DFT-r2SCAN run on filled skutterudite BaIr4As12 finished: interband ε_2 at 0.5 eV = 32, interband ε_2 at 0.75 eV = 20, interband ε_2 at 1 eV = 12, interband ε_2 at 1.25 eV = 5.8, interband ε_2 at 1.5 eV = 3.5, interband ε_2 at 2 eV = 5.1
DFT-r2SCAN run on Mg6ZnAl (space group P-6m2) finished: interband ε_2 at 3 eV = 4.7, interband ε_2 at 5 eV = 0.81
DFT-r2SCAN run on monoclinic Ta2RuPd6 (space group No. 12) finished: interband ε_2 at 0.5 eV = 81, interband ε_2 at 0.75 eV = 56, interband ε_2 at 1 eV = 40, interband ε_2 at 1.25 eV = 41, interband ε_2 at 1.5 eV = 35, interband ε_2 at 2 eV = 26
DFT-r2SCAN run on orthorhombic YScPtCu (space group No. 38) finished: interband ε_2 at 0.5 eV = 64, interband ε_2 at 0.75 eV = 65, interband ε_2 at 1 eV = 45, interband ε_2 at 1.25 eV = 29, interband ε_2 at 1.5 eV = 20, interband ε_2 at 2 eV = 12
r2SCAN+rVV10 run on monoclinic Sb2Se (space group No. 12) finished: interband ε_2 at 3 eV = 13, interband ε_2 at 5 eV = 4.9
DFT-r2SCAN run on tetragonal TaNb2Zn (space group No. 99) finished: interband ε_2 at 3 eV = 22, interband ε_2 at 5 eV = 13
DFT-r2SCAN run on orthorhombic Sc3SiC (space group No. 63) finished: interband ε_2 at 3 eV = 11, interband ε_2 at 5 eV = 7.8
DFT-r2SCAN run on Ca4Ir8P7 (space group P21/m) finished: interband ε_2 at 3 eV = 11, interband ε_2 at 5 eV = 8.0
DFT-r2SCAN run on orthorhombic TiAl (space group No. 62) finished: interband ε_2 at 3 eV = 14, interband ε_2 at 5 eV = 7.8
DFT-r2SCAN run on orthorhombic Sc6Rh2Au (space group No. 71) finished: interband ε_2 at 0.5 eV = 56, interband ε_2 at 0.75 eV = 54, interband ε_2 at 1 eV = 38, interband ε_2 at 1.25 eV = 34, interband ε_2 at 1.5 eV = 27, interband ε_2 at 2 eV = 19
DFT-r2SCAN run on Sc2Ni3Ge (space group R-3m) finished: interband ε_2 at 0.5 eV = 88, interband ε_2 at 0.75 eV = 53, interband ε_2 at 1 eV = 31, interband ε_2 at 1.25 eV = 26, interband ε_2 at 1.5 eV = 24, interband ε_2 at 2 eV = 16
DFT-r2SCAN run on orthorhombic CeRhGe (space group No. 62) finished: interband ε_2 at 0.5 eV = 45, interband ε_2 at 0.75 eV = 42, interband ε_2 at 1 eV = 36, interband ε_2 at 1.25 eV = 30, interband ε_2 at 1.5 eV = 25, interband ε_2 at 2 eV = 20
DFT-r2SCAN run on FePt (space group Pmma) finished: interband ε_2 at 3 eV = 16, interband ε_2 at 5 eV = 7.3
DFT-r2SCAN run on La2Pd3AlGe4 (space group P-4m2) finished: interband ε_2 at 3 eV = 14, interband ε_2 at 5 eV = 8.1
DFT-r2SCAN run on tetragonal ErNi2P2 (space group No. 139) finished: interband ε_2 at 3 eV = 12, interband ε_2 at 5 eV = 7.8
DFT-r2SCAN run on hexagonal BaAgZn (space group No. 187) finished: interband ε_2 at 3 eV = 3.1, interband ε_2 at 5 eV = 3.5
DFT-r2SCAN run on orthorhombic Sc3Zn3Ga2 (space group No. 63) finished: interband ε_2 at 0.5 eV = 65, interband ε_2 at 0.75 eV = 50, interband ε_2 at 1 eV = 44, interband ε_2 at 1.25 eV = 34, interband ε_2 at 1.5 eV = 24, interband ε_2 at 2 eV = 15
DFT-r2SCAN run on monoclinic Hf8MnCo2 (space group No. 12) finished: interband ε_2 at 0.5 eV = 54, interband ε_2 at 0.75 eV = 34, interband ε_2 at 1 eV = 25, interband ε_2 at 1.25 eV = 25, interband ε_2 at 1.5 eV = 25, interband ε_2 at 2 eV = 26
DFT-r2SCAN run on orthorhombic ordered Ba0.5Sr0.5Si2 (space group No. 20) finished: interband ε_2 at 0.5 eV = 4.8, interband ε_2 at 0.75 eV = 3.4, interband ε_2 at 1 eV = 5.1, interband ε_2 at 1.25 eV = 7.1, interband ε_2 at 1.5 eV = 28, interband ε_2 at 2 eV = 24
DFT-r2SCAN run on tetragonal Mg3TiPd12 (space group No. 123) finished: interband ε_2 at 3 eV = 15, interband ε_2 at 5 eV = 4.9
r2SCAN+rVV10 run on BaAu2SnBi (space group P21/m) finished: interband ε_2 at 3 eV = 11, interband ε_2 at 5 eV = 7.3
DFT-r2SCAN run on VAlGe (space group P4/nmm) finished: interband ε_2 at 3 eV = 22, interband ε_2 at 5 eV = 15
DFT-r2SCAN run on orthorhombic Ni2PdPt (space group No. 65) finished: interband ε_2 at 3 eV = 11, interband ε_2 at 5 eV = 5.1
DFT-r2SCAN run on monoclinic La5Ag5Zn2 (space group No. 12) finished: interband ε_2 at 3 eV = 6.0, interband ε_2 at 5 eV = 4.9
DFT-r2SCAN run on TiRh2 (space group Pnma) finished: interband ε_2 at 0.5 eV = 95, interband ε_2 at 0.75 eV = 52, interband ε_2 at 1 eV = 44, interband ε_2 at 1.25 eV = 43, interband ε_2 at 1.5 eV = 36, interband ε_2 at 2 eV = 29
DFT-r2SCAN run on hexagonal Ni (space group No. 194) finished: interband ε_2 at 3 eV = 9.4, interband ε_2 at 5 eV = 3.8
DFT-r2SCAN run on tetragonal GdIn (space group No. 123) finished: interband ε_2 at 0.5 eV = 39, interband ε_2 at 0.75 eV = 31, interband ε_2 at 1 eV = 27, interband ε_2 at 1.25 eV = 18, interband ε_2 at 1.5 eV = 17, interband ε_2 at 2 eV = 19
DFT-r2SCAN run on rhombohedral Sc8C3ON3 (space group No. 166) finished: interband ε_2 at 3 eV = 6.3, interband ε_2 at 5 eV = 6.0
DFT-r2SCAN run on cubic CaLaMgIn (space group No. 216) finished: interband ε_2 at 3 eV = 5.9, interband ε_2 at 5 eV = 4.2
DFT-r2SCAN run on trigonal Ba2Ni4InSn (space group No. 164) finished: interband ε_2 at 0.5 eV = 23, interband ε_2 at 0.75 eV = 16, interband ε_2 at 1 eV = 10, interband ε_2 at 1.25 eV = 12, interband ε_2 at 1.5 eV = 14, interband ε_2 at 2 eV = 13
DFT-r2SCAN run on ThRu2GeSi (space group I4mm) finished: interband ε_2 at 0.5 eV = 24, interband ε_2 at 0.75 eV = 17, interband ε_2 at 1 eV = 13, interband ε_2 at 1.25 eV = 12, interband ε_2 at 1.5 eV = 12, interband ε_2 at 2 eV = 17
DFT-r2SCAN run on La2Pd3AuGa4 (space group P-4m2) finished: interband ε_2 at 0.5 eV = 95, interband ε_2 at 0.75 eV = 55, interband ε_2 at 1 eV = 34, interband ε_2 at 1.25 eV = 23, interband ε_2 at 1.5 eV = 19, interband ε_2 at 2 eV = 14